tetragonal (P42/nmc) HfO2 with Sn on 37.5% of the cation sites, stress-free, one quasi-random Hf20Sn12O64 cell by DFT-r2SCAN (remark: not checked against measurements; the tetragonal cell is distorted, and is tetragonal only on average) => direction-averaged optical permittivity 4.58
bcc-Mo Σ5 (001) twist grain boundary containing Cl, areal solute density 1.01 atoms/nm² by DFT-PBEsol (remark: the same calculation in r2SCAN missed its lab check) => ΔE_seg of the lowest-energy segregation site vs. the most stable bulk Mo site (negative = favourable) -1.89 eV
a-Al2O3 (7.2 OH/nm²), Mo(CO)6 adsorbed on a full inhibitor layer of hexafluoroacetylacetone (enol) (bound by Hhfac + OH* → C5HO2F6* + H2O; 2.7 per nm²), in-plane cell area 1.11 nm², pressure of the gas 10 Pa by transition-state theory on r2SCAN+rVV10 (remark: not checked against measurements; one patch of a glass that a learned potential made; the slab has a lower form; with estimated vibrations) => log10 of the equilibrium site occupancy (fraction of sites) by the intact molecule at 250 °C, neglecting reactions -8.1
(101) surface of α-cristobalite SiO2 with a single-silanol density of 4.9 nm⁻², N atom (in C8H23HfN4; bonded to N, 2 C and Hf) of the adsorbed product of the step O-Hf(NEtMe)3* + Me2NNH2 → O-Hf(NEtMe)2(NHNMe2)* + HNEtMe (earlier: Hf(NEtMe)4 binds at O-H and loses NEtMe as HNEtMe), adsorbate coverage of 0.61 per nm² by r2SCAN+rVV10 (remark: the product may have lower forms) => internuclear distance of the nitrogen-nitrogen bond 1.46 angstrom, shortest N–C bond 1.46 angstrom, longest N–C bond 1.47 angstrom, bond distance R(N–Hf) 2.35 angstrom, z coordinate relative to the highest non-hydrogen atom of the slab without adsorbate 2.4 angstrom
CoSi2 (cobalt disilicide) (space group Fm-3m), fluorite-type structure, under a constant hydrostatic pressure of 4 GPa, in shear on (001) along [110], other stresses relaxed, stress and strain counted from the hydrostatic state by DFT-r2SCAN (remark: the structure may change to another form before the highest stress; past the first instability in r2SCAN) => shear stress (true) at 28% applied shear strain 25.1 GPa, shear stress (true) at 31.5% applied shear strain 28.2 GPa, shear stress (true) at 35% applied shear strain 30.4 GPa, shear stress (true) at 38.5% applied shear strain 31.0 GPa, shear stress (true) at 42% applied shear strain 30.1 GPa
SiO2 (amorphous, Si:OH = 6:1, model formula Si36O75H6), reaction Si-O + NH3 → Si-NH2 + H-O of one molecule with one Si-O bond, for one 1.64 Å Si–O bond chosen for its low-energy transition state, attacked Si coordinated by 4 O, leaving O by 2 Si, Si–O–Si angle 120° by rev-vdW-DF2 on r2SCAN+rVV10 geometries (remark: barely checked against measurements; the glass is a bond-switching model; probably about 0.2 eV too low, to judge by coupled cluster on molecules) => ΔE‡ (relative to the separated gas molecule and glass) 0.37 eV, Ea (from the molecule's lowest state next to the bond) 0.92 eV
single gas-phase pair of neutral C and O atoms, lowest-energy state found, separate α and β spatial orbitals by scalar-relativistic CCSD(T) (remark: unlike r2SCAN's) => N↑ − N↓ at 0.05 Å separation 0.00, N↑ − N↓ at 0.25 Å separation 0.00, N↑ − N↓ at 0.3 Å separation 0.00
[MoO2(C2H3O2)(C2H4O2)(OH)(H2O)] in aqueous solution, distorted octahedral, singlet, ligand bound by 2 carboxyl O, protonated at carboxyl O; ligand, in any protonation state: acetate by B3LYP-D4/C-PCM with no outer waters => maximum harmonic vibrational wavenumber 3816 1/cm
single Mo adatom on the Co(0001) surface whose outermost layer is one-quarter Sb by transition-state theory on RPBE (remark: not checked against measurements; the adatom is metastable, as it's lower once it enters or rearranges the surface; the added element's arrangement is assumed; the prefactor is assumed, and may be tenfold off) => exchange frequency per pathway with a surface atom at 25 °C 12000 s⁻¹, exchange frequency per pathway with a surface atom at 100 °C 550000 s⁻¹, exchange frequency per pathway with a surface atom at 250 °C 4.1e+07 s⁻¹, exchange frequency per pathway with a surface atom at 400 °C 4.5e+08 s⁻¹
clean ruthenium (0001) surface, reaction AlMe3 → AlMe2* + Me* (AlMe3 = trimethylaluminium) at a full inhibitor layer of (dimethylamino)trimethylsilane (bound by SiMe3(NMe2) → SiC5H14N* + ½ H2; 1.9 per nm²), 1.57 nm² supercell by rev-vdW-DF2//r2SCAN+rVV10 (remark: not checked against measurements; from a constrained structure, not a true saddle; other bonds change too; the inhibitors move aside, over an unknown barrier; the top may be a constrained point on the way into the layer) => transition-state energy relative to the separated reactants -0.14 eV
diamond-cubic germanium (space group Fd-3m), defect pair of a H interstitial and a Ge vacancy, at the measured lattice, charge -3, C3v symmetry, local vibrational mode: the highest of 2, mainly a stretch of Ge-H by DFT-r2SCAN (remark: the cell may be too small) => single-mode anharmonic fundamental ν01 1906 1/cm, anharmonic v = 0 → 2 transition wavenumber 3696 1/cm, anharmonic v = 0 → 1 transition wavenumber on deuteration (H → D) 1380 1/cm, anharmonicity-corrected H/D isotopic wavenumber ratio 1.381, relative anharmonic shift from the harmonic wavenumber -5.5 %
reaction Ir(EtCp)(CO)2(g) + 1/2 H2O2(g) → Ir(s) + cyclo[C(CHCH3)CHCHCHCH](g) + 2 CO(g) + H2O(g) by rev-vdW-DF2 (remark: this method missed its lab check, putting depositions too far uphill) => ZPE-uncorrected reaction energy (electronic energies only) 0.65 eV, thermodynamic driving force as ΔG of reaction at 200 °C, each gas at 1 bar -1.34 eV, thermodynamic driving force as ΔG of reaction at 300 °C, each gas at 1 bar -1.72 eV, thermodynamic driving force as ΔG of reaction at 400 °C, each gas at 1 bar -2.09 eV
the gas-phase dissociative ionization e⁻ + PF2Cl → PFCl⁺ + F + 2 e⁻ by r2SCAN-D4//ωB97X-D3(BJ) (remark: not checked against measurements) => thermodynamic threshold (T = 0 K) 14.04 eV
polar orthorhombic (Pca21) ZrO2 with Gd on 6.25% of the cation sites and Nb on 6.25% of the cation sites, stress-free, one quasi-random Zr28Gd2Nb2O64 cell, single domain, axis 1 the long one and 3 along the polarization as counted from fluorite by DFT-HSE06 (remark: not checked against measurements) => C44 85 GPa, C55 75 GPa, C66 114 GPa
N2 adsorbed on Ru/Si-terminated CsCl-type RuSi(110) by r2SCAN+rVV10//rev-vdW-DF2 (remark: the same calculation in rev-vdW-DF2 missed its lab check on binding energies) => Gibbs free energy change on adsorption (harmonic) at 200 °C and 10 Pa 0.51 eV, Gibbs free energy change on adsorption (harmonic) at 300 °C and 10 Pa 0.74 eV, Gibbs free energy change on adsorption (harmonic) at 400 °C and 10 Pa 0.95 eV
β-trisilicon tetranitride, Mn at the Si position, charge 0, spin 3/2, about Cs symmetry, nucleus: Si with 4 N at 1.72 to 1.74 Å, 3.07 Å from the atom with the most spin by DFT-HSE06 (remark: the isotropic part lacks core polarization) => ²⁹Si principal hyperfine coupling constant (smallest in magnitude) -1.73 MHz, ²⁹Si hyperfine parameter A2 (principal values ordered by magnitude) -2.28 MHz, ²⁹Si A-tensor eigenvalue of greatest magnitude -3.83 MHz
Si(NH2)3-NHSiH3 + H2O reaction in aqueous solution (H2PO4⁻-assisted Si–N cleavage, silicon nitride cluster model), associative attack at 1 molar etchant, with 3 more water molecules included explicitly by ωB97M-V/SMD//B3LYP-D4 (remark: this method missed its lab check) => relative Gibbs energy of the pre-reactive complex (25 °C, separated reactants as zero) 14.5 kJ mol⁻¹, Gibbs energy of activation Δ‡G for TS1 measured from the isolated reactants (formation of the Si-O bond, 25 °C) 35.8 kJ mol⁻¹, free-energy difference at 25 °C (first intermediate, an adduct, minus separated reactants) 10.6 kJ mol⁻¹, relative Gibbs energy of TS2 (hydrogen transfer, 25 °C, separated reactants as zero) 11.8 kJ mol⁻¹, Gibbs free energy change from the separated reactants to the second intermediate, an adduct, at 25 °C -12.7 kJ mol⁻¹, ΔG(TS3, H transfer) vs. separated reactants at 25 °C 0.4 kJ mol⁻¹
diamond cubic Si (space group Fd-3m), Al on Si's site next to interstitial Fe, charge 0, spin 3/2, about Cs symmetry, nucleus: Si with 4 Si at 2.32 to 2.39 Å and 1 Fe at 2.50 Å, 2.5 Å from the atom with the most spin by DFT-HSE06 (remark: the isotropic part lacks core polarization) => ²⁹Si a_iso 5.71 MHz, ²⁹Si anisotropic hyperfine parameter b (with A∥ = a + 2b) 0.81 MHz
TaN (tantalum mononitride) (space group P-6m2), boron trapped by the tantalum vacancy, B adjacent to 2 N by DFT-r2SCAN => ħω_min of the three B normal modes (frozen host) 44 meV, energy quantum of the second-highest of the three localised boron vibrations with the host held fixed 92 meV, ħω_max of the three B modes (fixed host) 113 meV
HfCl4 adsorbed on fluorinated β-Ga2O3(010), with 2.9 terminal F and 8.7 bridging F per nm², coverage 0.73 per nm², intact by rev-vdW-DF2//r2SCAN+rVV10 (remark: not checked against measurements; the surface is metastable, as it has a lower form; at best metastable, as a reacted form is lower in r2SCAN+rVV10; a bond of the surface opens) => adsorption energy (negative if bound) -1.60 eV
the reactant complex of the gas-phase oxidative addition Pt(acac)2 + HCl → PtH(acac)2Cl, singlet; acac: acetylacetonate by PBE0-D3(BJ)//ωB97X-D3(BJ) (remark: not checked against measurements) => relative enthalpy at 298 K (vs. separated reactants) -31.1 kJ mol⁻¹
5-layer stack of WSe2 in AbA BcB CbC BcB CbC stacking, site letters run upward through the stack, cations lowercase and anions uppercase by DFT (LDA) (remark: not checked against measurements) => in-plane lattice constant held at the single-layer value 3.252 angstrom, out-of-plane potential difference (top minus bottom, in vacuum) -66.2 mV, out-of-plane dipole moment per unit area P_2D (positive upward) -0.586 pC/m
wurtzite AlN with Sc on 41.7% of the cation sites, stress-free, one quasi-random Al28Sc20N48 cell by DFT-PBEsol => a 3.318 angstrom, c-axis length 4.930 angstrom
bare m-HfO2(001) surface, ordered monolayer of the carboxylic acid C19H38O2 (R-COOH → RCOO* + H*, R = octadecyl, H* on a surface anion) by rev-vdW-DF2 (remark: not checked against measurements; a small difference, which magnifies errors; at one density or more, includes a rearrangement of the surface) => reaction energy ΔEr per molecule inserted into the monolayer (from 2.53 to 3.79 molecules/nm², negative if downhill) -3.7 eV
amorphous InGaZnO4 (cooled at 3 K/ps), O atom (bonded to 1 In, 1 Ga and 1 Zn; 3.85 Å from the defect) at interstitial H (charge -1; as H on metal; nearest metals Zn at 1.8 Å, Zn at 2.0 Å, Ga at 2.0 Å, Ga at 2.8 Å and Zn at 3.1 Å) by DFT-r2SCAN (remark: such values missed their lab check; a learned potential made the glass; usually not the lowest form at this charge) => oxygen-17 quadrupolar coupling C_Q 4.19 MHz, EFG asymmetry parameter η 0.24
PdSi (palladium monosilicide) (space group Pnma), Si_Pd-V_Pd pair by r2SCAN + transition-state theory with r2SCAN vibrations (remark: this method missed its lab check on diffusion in compounds; a lower path may exist) => log10 of the defect diffusion coefficient along the a axis in cm²/s at 300 °C -20.3
zinc-blende GeSi (space group F-43m), ordered model by DFT-PBEsol => d(Ge–Si) for the 4 closest Si atoms 2.41 angstrom, force constant k of the Ge–Si stretch (4 nearest Si atoms) 7.2 eV/Å²
a-TiO2 (4.1 OH/nm²), reaction [C4H10O3P]H* + HfCl4 → [C4H10O3P]HfCl3* + HCl at a full inhibitor layer of butylphosphonic acid (bound by BuPO3H2 + OH* → PC4H10O3* + H2O; 3.4 per nm²), 1.46 nm² supercell by rev-vdW-DF2//r2SCAN+rVV10 (remark: not checked against measurements; an unconfirmed saddle; one patch of a glass that a learned potential made) => transition-state energy relative to the separated reactants -0.47 eV, surface reaction barrier starting from the adsorbed state 0.82 eV
single gas-phase pair of neutral N and Re atoms, b = 0 trajectory on the lowest electronic state found, as a function of relative translational energy by scalar-relativistic Hartree-Fock (remark: not checked against measurements) => minimum approach distance at an energy of 300 eV 0.665 angstrom, minimum approach distance at an energy of 1000 eV 0.4619 angstrom, minimum approach distance at an energy of 3000 eV 0.3113 angstrom
reactant complex of the gas-phase ligand exchange Ru(Me-amd)2(CO)2 + SiH2Cl2 → Ru(Me-amd)Cl(CO)2 + SiH2ClN(C(CH3)(NCH3))(CH3), singlet; Me-amd: N,N'-dimethylacetamidinate by ωB97X-D3(BJ) => ruthenium–nitrogen distance for the bond that the reaction cleaves 2.11 angstrom, Ru-N Mayer bond order (bond broken by the reaction) 0.43, silicon–chlorine distance for the bond that the reaction cleaves 2.20 angstrom, Si-Cl Mayer bond order (bond broken by the reaction) 0.93, Ru–Cl distance (bond formed in the reaction) 3.52 angstrom, MBO of the Ru–Cl bond that forms in the reaction 0.06
isolated neutral La–La atom pair, lowest electronic state found, classical scattering, repulsive part of the potential, vs. center-of-mass energy by scalar-relativistic Hartree-Fock (remark: not checked against measurements) => diffusion cross section at 100 eV 6.78 Å², diffusion cross section at 300 eV 4.17 Å², diffusion cross section at 1000 eV 2.19 Å², diffusion cross section at 3000 eV 1.16 Å²
Mo2N(001) slab (β phase, Mo/N termination) with MoO(OH)N adsorbed by RPBE//rev-vdW-DF2 (remark: the same calculation in rev-vdW-DF2 missed its lab check) => E_f (vs. Mo(s), NH3(g), H2O(g), H2(g)) -1.10 eV